Calculated properties

## Zr2TiGeO8 [Pmmm, #47], fluorine-for-oxygen substitution (F(O)) (next to 2 Ge and 1 Zr), substitution level 1/24
GGA-PBE results
calculated maximum bandgap in the neighbourhood of the Fermi energy: 1.468 eV
calculated occupied-unoccupied gap: 0.000 eV